## the gas-phase dissociative electron attachment e⁻ + SiCl3(SH) → SiCl3 + SH⁻
r2SCAN-D4//ωB97X-D3(BJ) results
remark: not checked against measurements
thermochemical threshold energy at 0 K: 1.41 eV

## amorphous In-Ga-Zn-O (In:Ga:Zn = 5:1:6), O atom (bonded to 2 In and 2 Zn; 2.63 Å from the defect) at interstitial H (charge -1; as H on metal; nearest metals Zn at 1.9 Å, In at 2.0 Å, In at 2.2 Å, Zn at 3.2 Å and Ga at 3.3 Å)
DFT-r2SCAN results
remark: such values missed their lab check; a learned potential made the glass; usually not the lowest form at this charge
quadrupole coupling C_Q of ¹⁷O: -3.58 MHz
field-gradient asymmetry η: 0.83

## mono-H-terminated Si(111), one H per top-layer Si, etch step (*Si)GeI3 + HCl(g) → *SiH + GeI3Cl(g) (HCl breaking the last Ge-Si back bond), 1.15 nm² surface cell
HSE06-D3(BJ)//r2SCAN+rVV10 with a ωB97M-V cluster correction results
remark: r2SCAN+rVV10 missed its lab check on barriers; a lower path may exist
activation barrier (from the adsorbed state): 2.85 eV
transition-state energy (relative to the separated reactants): 2.61 eV
reverse barrier (from the adsorbed products): 2.61 eV
overall barrier (largest rise from any state to a later one, desorption included): 2.85 eV

## monoclinic HfO₂ (-111) surface after fluorination (18.3 × 10¹⁴ F atoms/cm²), C atom (bonded to 2 H, C and S) of intact adsorbed EtSH, areal coverage of 0.76 per square nanometer
HSE06 ΔSCF on r2SCAN+rVV10 geometries results
remark: its lab check passed, but had no case like this; the surface is metastable, as it has a lower form; a bond of the surface opens
core-level C 1s binding energy (from the vacuum level of the adsorbate-free surface, calibrated to one measured line): 291.58 eV

## C₂H₄(ads) on NiAl(110) with Al/Ni termination
r2SCAN+rVV10//rev-vdW-DF2 results
remark: the same calculation in rev-vdW-DF2 missed its lab check on binding energies
harmonic free energy of adsorption at 10 Pa (200 °C): 0.52 eV
harmonic free energy of adsorption at 10 Pa (300 °C): 0.75 eV
harmonic free energy of adsorption at 10 Pa (400 °C): 0.98 eV

## RuSi (Pm-3m, no. 221), free-standing 0.73 nm thick (100) film, 5 atomic layers, symmetric Si termination
RPBE on rescaled r2SCAN geometries results
remark: not checked against measurements
excess energy over the bulk crystal (0 K, surplus atoms referred to diamond Si): 0.418 eV/atom
excess energy per nominal surface area (0 K, surplus atoms referred to diamond Si): 1.92 J/m²

## bare (110)-oriented molybdenum surface, ordered monolayer of the phosphonic acid C6H7O3P (R-PO(OH)2 → RPO3H* + ½ H2, R = phenyl), 4.77 molecules/nm², 2 per cell
BEEF-vdW on rev-vdW-DF2 geometries results
remark: not checked against measurements
reaction energy per molecule (from the uncoated surface and the gas, negative if favourable): -2.55 eV
work function of the uncoated surface: 4.79 eV

## an extra Cu atom in amorphous Y2O3, mean over cells' lowest sites
r2SCAN+rVV10 on r2SCAN geometries results
remark: not checked against measurements; a learned potential made the glass
transition level above valence band (+2/+1): 1.28 eV

## the gas-phase reaction InMe2Cl + H2O → InMeCl(OH) + CH4
r2SCAN-D4//PBE0-D3(BJ) results
remark: not checked against measurements; the barrier from the reactants' complex may be much higher
activation enthalpy at 298 K (one step, from separated reactants): 38.9 kJ/mol

## InGaZnO₄ in the amorphous phase, Ga atom (bonded to 4 O at 1.82 to 1.89 Å), defect-free, melt-quenched sample 4
HSE06 on r2SCAN geometries results
remark: such values missed their lab check; a learned potential made the glass
quadrupole coupling C_Q of ⁷¹Ga: -12.9 MHz

## gaseous BO2⁺, triplet, cation of: boron dioxide
ωB97M-V//ωB97X-D3(BJ) results
remark: the singlet is spin-contaminated, so the true gap is probably about twice this
electronic energy of the singlet relative to the triplet: 0.20 eV

## α-cristobalite SiO2(101) with 4.9 single silanols per nm², O atom (in C9H17HfN2O3; bonded to H and O; donating an H bond to O) of the adsorbed product of the step O-Hf(C5H5)(NMe2)2* + O3 → O-Hf(C5H5)(NMe2)(NMeCH2-OOOH)* (earlier: HfCp(NMe2)3 binds at O-H and loses NMe2 as HNMe2), coverage 0.61 per nm²
PBEsol ΔSCF on r2SCAN+rVV10 geometries results
remark: its lab check passed, but had no case like this; the product may have lower forms; less sure, as electrons probably drifted into a level that the hole pulls down
core-level O 1s binding energy (from the vacuum level of the adsorbate-free surface, calibrated to one measured line): 539.04 eV
core-level O 1s binding-energy shift (relative to the substrate's own line): 1.10 eV